First-principles data

Within r2SCAN+rVV10, the etch step (*Si)GeBr3 + HBr(g) → *SiH + GeBr4(g) (HBr breaking the last Ge-Si back bond) on H-terminated Si(111) (one H per surface Si atom) (in-plane cell area of 1.15 nm²) (remark: not checked against measurements) is found to have a binding energy of the reactant to the surface (negative if bound) of -0.24 eV, an energy of the separated products relative to the separated reactants of 0.06 eV, an energy change on forming the adsorbed products from the separated reactants of -0.29 eV and an E_des of the gaseous product of 0.35 eV.

Within rev-vdW-DF2, the reaction Rh(cod)(Cp)* → Rh(cyclo[CCHCHCHCH])(cod)* + H* on Rh(211) precovered with 7.9 NH per nm² (1.78 nm² cell, cod: 1,5-cyclooctadiene) is found to have a C-H bond length in the transition state (breaking bond) of 1.52 Å, a rigid-slab imaginary frequency at the first-order saddle point, given as a positive number of 810 1/cm, a Bader charge on the adsorbate in the transition state (net) of -0.15 e and a ΔZPE‡ (forward) of -0.15 eV.

the reaction Ru(cymene)(tmm)* → Ru(cyclo[C(C(CH3)2)CHCHC(CH3)CHCH])(tmm)* + H* on Ru(0001) precovered with 7.5 NH per nm² (1.59 nm² cell, cymene: p-cymene, tmm: trimethylenemethane) was studied in rev-vdW-DF2 (remark: this method missed its lab check on clean surfaces' barriers; the layer has a lower arrangement that the search missed; any barrier to entering the layer is left out), where its transition-state level on the energy profile, with the gas-phase reactant as zero equals 0.03 eV.

Within binary-encounter-Bethe (BEB) theory on Hartree-Fock orbitals with an ωB97M-V threshold, gaseous CrCp(CO)(NO) (name: carbonyl(cyclopentadienyl)(nitrosyl)chromium) (remark: not checked against measurements; its ionization threshold is unsure; spin-contaminated) is found to have a σ_ion (total, electron impact, 50 eV) of 16.6 Å², a σ_ion (total, electron impact, 70 eV) of 18.2 Å², a σ_ion (total, electron impact, 100 eV) of 18.4 Å², a σ_ion (total, electron impact, 200 eV) of 15.4 Å², a σ_ion (total, electron impact, 500 eV) of 9.48 Å² and a σ_ion (total, electron impact, 1000 eV) of 5.87 Å².

Pt in an interstitial position in ordered Ga0.25Al0.75P (P-43m) (atomically ordered alloy, growth limit most favourable to defect formation, platinum chemical potential of -1.29 eV measured from the element) was studied in r2SCAN with HSE06 band edges (remark: a lower state may be missing; not checked against measurements), where its formation energy (charge +2, Fermi level at VBM) equals 2.08 eV, its formation energy (charge +1, Fermi level at VBM) equals 2.20 eV, its formation energy (charge 0, Fermi level at VBM) equals 2.78 eV and its defect formation energy at mid-gap equals 2.78 eV.

A Ge atom occupying a La lattice site complexed with a Ge atom occupying a La lattice site in hexagonal lanthanum oxide (P-3m1) (energetically preferred configuration in each charge state) was studied in HSE06 (remark: the pair may not be bound; not checked against measurements), where its change in defect formation energy at -1.5% volumetric strain under hydrostatic deformation, charge state +2, Fermi level at the VBM equals -29 meV, its change in defect formation energy at +1.5% volumetric strain under hydrostatic deformation, charge state +2, Fermi level at the VBM equals -4 meV, its E_form(ε_biax = -2%) − E_form(ε_biax = 0), (001) plane, q = +2, EF = EV equals -704 meV, its E_form(ε_biax = +2%) − E_form(ε_biax = 0), (001) plane, q = +2, EF = EV equals 610 meV, its formation energy at -1% strain under [100] uniaxial stress relative to the unstrained crystal, charge state +2, energetically most favourable orientation, Fermi level at the valence band maximum equals -92 meV and its formation energy at +1% strain under [100] uniaxial stress relative to the unstrained crystal, charge state +2, energetically most favourable orientation, Fermi level at the valence band maximum equals -116 meV.

Within LAK on r2SCAN geometries, an H atom (neighbours Zn at 1.55 Å (which has 3 O); nearest O at 2.56 and 2.77 Å) at interstitial H (charge -1; as H on metal; nearest metals Zn at 1.6 Å, Ga at 2.9 Å, Zn at 3.0 Å, Zn at 3.2 Å and Ga at 3.4 Å) in amorphous gallium-zinc oxide (1:2 Ga:Zn) (remark: such values missed their lab check, which had only other elements; a learned potential made the glass; usually not the lowest form at this charge) is found to have a ²H NMR quadrupolar coupling parameter C_Q of 0.074 MHz and an electric-field-gradient (EFG) asymmetry η of 0.01.

the sublimation 1/2 Mn2(C7H12N3)2(C5H5)2(s) → MnC12H17N3(g) (C7H12N3 has SMILES C1CN=C2[N-]CCCN2C1) (molecular crystal, space group P-1, Z = 1 in the primitive cell) was studied in rev-vdW-DF2 (remark: this method missed its lab check on differences between like compounds; the crystal's bond lengths may be wrong, to judge by measurements; this functional's sublimation energies depend on the pseudopotentials), where its E_sub (no ZPE or thermal corrections) equals 161.8 kJ/mol and its subl. enthalpy (298 K) equals 156.3 kJ/mol.

Within r2SCAN ΔSCF on r2SCAN+rVV10 geometries, a C atom (bonded to H, 2 C and Co, and to Ru of the surface) of intact adsorbed CoCp2 on pristine RuAl(110) (θ = 1.00 nm⁻²) (remark: its lab check passed, but had no case like this; partly dissociated, with a bond stretched by over 18%; may be in another magnetic state; at best metastable, as a reacted form is lower) is found to have a BE(C 1s) relative to the Fermi edge with single-line experimental calibration of 284.15 eV.

Within HISS, a Ti atom occupying a Hf lattice site in hafnium silicate (HfSiO4) (I4_1/amd) (total magnetic moment 1 μB for q = +1 and 0 μB for q = 0) is found to have a ΔQ in the one-dimensional configuration coordinate diagram (+1/0) of 3.46 amu^½ Å and a largest single-atom relaxation between charge states +1 and 0 of 0.37 Å.

Ga on Sb's site next to a vacancy of Sb in zinc-blende GaSb (F-43m) (charge -1) was studied in r2SCAN (remark: such values missed their lab check, which had only other elements; one k-point can split like atoms by about 0.3 eV), where its initial-state Ga 2p core-level binding energy shift relative to the pristine crystal for an atom 1.7 Å from the defect center equals -0.24 eV, its initial-state Ga 2p core-level binding energy shift relative to the pristine crystal for an atom 2.2 Å from the defect center equals -1.56 eV, its Ga 2p binding energy shift from the defect-free crystal in the initial-state approximation, for one atom 3.2 Å from the defect centre (lower value of 2 site types at this distance) equals -0.73 eV, its Ga 2p BE shift vs. defect-free bulk in the initial-state approximation (single atom 3.2 Å from the defect centre, higher-valued of 2 environments at this distance) equals 0.29 eV, its initial-state Ga 2p core-level binding energy shift relative to the pristine crystal for an atom 3.3 Å from the defect center equals -0.67 eV and its initial-state Sb 3d core-level binding energy shift relative to the pristine crystal for an atom 3.5 Å from the defect center equals -0.23 eV.

Within HSE06, La on Al's site next to Si on Al's site in alpha-Al2O3 (R-3c) (charge 0, spin 1/2, about C1 symmetry, nucleus: O with 1 Si at 1.72 Å and 3 Al at 1.92 to 2.09 Å, 1.72 Å from the atom with the most spin) (remark: this charge is never the stable one) is found to have an isotropic part of the ¹⁷O hyperfine tensor of -65.0 MHz, a uniaxial hyperfine constant b of the oxygen-17 nucleus (A∥ = a + 2b) of -6.70 MHz, a spin density integrated over the atom's Voronoi cell of 0.041 electrons, a Ns↑ − Ns↓ in the atom's PAW sphere of 0.007 electrons and a p-orbital spin population in the atom's PAW sphere of 0.027 electrons.